Crystal & System & Theory & Remark & Energy above the polar Pca2_1 film [meV per formula unit] \\
\hline
antipolar Pbca phase of ZrO2 with Mg substituted on 3.12% of the cation sites and 1.56% of the O sites vacant for charge compensation & in-plane cell vectors of the polar phase's (111) plane scaled by -3% biaxial strain, own orientation of lowest energy, one special quasi-random Zr31MgO63 cell & PBEsol & not checked against measurements & -17.9 \\
Pbcn Hf0.5Zr0.5O2 & in-plane cell vectors of the polar phase's (001) plane scaled by -3% biaxial strain, own orientation of lowest energy, one special quasi-random Hf16Zr16O64 cell & LDA & not checked against measurements & 78.0 \\